Computed values

According to r2SCAN+rVV10, Na3Bi3PaSe8 [R-3m] has a mean Bader charge (Na) of 0.86 e, a mean Bader charge (Bi) of 1.20 e, a mean Bader charge (Pa) of 2.08 e and a mean Bader charge (Se) of -1.03 e.

According to DFT-r2SCAN, Sr2Rh3Zn [R-3m] has a mean Bader charge (Sr) of 1.26 e, a mean Bader charge (Rh) of -0.85 e and a mean Bader charge (Zn) of 0.03 e.

At the DFT-r2SCAN level, TaRhSi [#11] shows a mean Bader charge (Ta) of 1.34 e, a mean Bader charge (Rh) of -1.12 e and a mean Bader charge (Si) of -0.22 e.

According to r2SCAN+rVV10, C15H18N4 [P-1] has a mean Bader charge (C) of 0.09 e, a mean Bader charge (H) of 0.03 e and a mean Bader charge (N) of -0.46 e.

At the DFT-r2SCAN level, SrLaMg4 [#216] shows a mean Bader charge (Sr) of 1.18 e, a mean Bader charge (La) of 0.77 e and a mean Bader charge (Mg) of -0.49 e.

According to DFT-r2SCAN, Hf5GaSn3 [#193] has a mean Bader charge (Hf) of 1.14 e, a mean Bader charge (Ga) of -1.26 e and a mean Bader charge (Sn) of -1.48 e.

At the r2SCAN+rVV10 level, 1T-Sc2CCl2 shows a mean Bader charge (Sc) of 1.82 e, a mean Bader charge (C) of -2.17 e and a mean Bader charge (Cl) of -0.73 e.

According to DFT-r2SCAN, VNi6Sn [#123] has a mean Bader charge (V) of 1.16 e, a mean Bader charge (Ni) of -0.28 e and a mean Bader charge (Sn) of 0.51 e.

At the r2SCAN+rVV10 level, C5H9ErN2O8 [#20] shows a mean Bader charge (N) of -1.35 e, a mean Bader charge (H) of 0.28 e, a mean Bader charge (Er) of 2.34 e, a mean Bader charge (C) of 1.64 e and a mean Bader charge (O) of -1.29 e.

According to DFT-r2SCAN, CaGdNi2P2 [#194] has a mean Bader charge (Ca) of 1.42 e, a mean Bader charge (Gd) of 1.66 e, a mean Bader charge (Ni) of -0.35 e and a mean Bader charge (P) of -1.19 e.

According to DFT-r2SCAN, Li2As [#190] has a mean Bader charge (Li) of 0.86 e and a mean Bader charge (As) of -1.72 e.

According to r2SCAN+rVV10, MgGaAlTe3Se [#1] has a mean Bader charge (Mg) of 1.61 e, a mean Bader charge (Ga) of 0.80 e, a mean Bader charge (Al) of 2.05 e, a mean Bader charge (Te) of -1.07 e and a mean Bader charge (Se) of -1.26 e.

According to DFT-r2SCAN, Hf3Cu2Zn9 [#71] has a mean Bader charge (Hf) of 1.51 e, a mean Bader charge (Cu) of -0.45 e and a mean Bader charge (Zn) of -0.40 e.

At the r2SCAN+rVV10 level, DySI [Pmmn] shows a mean Bader charge (Dy) of 1.95 e, a mean Bader charge (S) of -1.31 e and a mean Bader charge (I) of -0.64 e.

According to DFT-r2SCAN, Y3HfGa12 [P4/mmm] has a mean Bader charge (Y) of 1.47 e, a mean Bader charge (Hf) of 1.30 e and a mean Bader charge (Ga) of -0.48 e.

According to DFT-r2SCAN, Pr5Co19B6 [#191] has a mean Bader charge (Pr) of 1.42 e, a mean Bader charge (Co) of -0.21 e and a mean Bader charge (B) of -0.53 e.

According to r2SCAN+rVV10, Na2TlInSe4 [#82] has a mean Bader charge (Na) of 0.85 e, a mean Bader charge (Tl) of 0.78 e, a mean Bader charge (In) of 1.16 e and a mean Bader charge (Se) of -0.91 e.

At the DFT-r2SCAN level, Cs3NaGe4 [#63] shows a mean Bader charge (Cs) of 0.71 e, a mean Bader charge (Na) of 0.79 e and a mean Bader charge (Ge) of -0.73 e.

According to DFT-r2SCAN, Ca2MnPt4Ga3 [P-4m2] has a mean Bader charge (Ca) of 1.45 e, a mean Bader charge (Mn) of 0.82 e, a mean Bader charge (Pt) of -1.26 e and a mean Bader charge (Ga) of 0.44 e.

According to DFT-r2SCAN, V4PtGa [#36] has a mean Bader charge (V) of 0.48 e, a mean Bader charge (Pt) of -1.54 e and a mean Bader charge (Ga) of -0.37 e.

At the r2SCAN+U+rVV10 level, Hg2V3Br8 [#12] shows a mean Bader charge (Hg) of 0.05 e, a mean Bader charge (V) of 1.52 e and a mean Bader charge (Br) of -0.58 e.

According to DFT-r2SCAN, RhTi6N4 [#63] has a mean Bader charge (Rh) of -2.06 e, a mean Bader charge (Ti) of 1.58 e and a mean Bader charge (N) of -1.85 e.

According to DFT-r2SCAN, Ca2Rh2Sn [#127] has a mean Bader charge (Ca) of 1.32 e, a mean Bader charge (Rh) of -1.15 e and a mean Bader charge (Sn) of -0.34 e.

According to DFT-r2SCAN, Gd5AgS8 [I-4] has a mean Bader charge (Ag) of 0.50 e, a mean Bader charge (Gd) of 1.92 e and a mean Bader charge (S) of -1.26 e.

At the DFT-r2SCAN level, BaLaAg3 [#63] shows a mean Bader charge (Ba) of 1.25 e, a mean Bader charge (La) of 1.24 e and a mean Bader charge (Ag) of -0.83 e.

According to r2SCAN+rVV10, PdPaI6 [#12] has a mean Bader charge (Pd) of 0.17 e, a mean Bader charge (Pa) of 2.11 e and a mean Bader charge (I) of -0.38 e.

According to DFT-r2SCAN, YMnInS3 [Cmcm] has a mean Bader charge (Y) of 2.01 e, a mean Bader charge (Mn) of 1.11 e, a mean Bader charge (In) of 0.72 e and a mean Bader charge (S) of -1.28 e.

According to DFT-r2SCAN, La3MnC3 [#63] has a mean Bader charge (La) of 1.47 e, a mean Bader charge (Mn) of 0.55 e and a mean Bader charge (C) of -1.66 e.

According to DFT-r2SCAN, Ca4TlPbN2 [#38] has a mean Bader charge (Ca) of 1.38 e, a mean Bader charge (Tl) of -0.68 e, a mean Bader charge (Pb) of -0.83 e and a mean Bader charge (N) of -2.00 e.

According to DFT-r2SCAN, RbLa(CO3)2 [C2/c] has a mean Bader charge (Rb) of 0.90 e, a mean Bader charge (La) of 2.31 e, a mean Bader charge (C) of 2.36 e and a mean Bader charge (O) of -1.32 e.

At the DFT-r2SCAN level, Y8InSn5 [I-4] shows a mean Bader charge (Y) of 1.55 e, a mean Bader charge (In) of -2.00 e and a mean Bader charge (Sn) of -2.08 e.

At the r2SCAN+rVV10 level, CsInCl4 [I41/a] shows a mean Bader charge (Cs) of 0.89 e, a mean Bader charge (In) of 1.70 e and a mean Bader charge (Cl) of -0.65 e.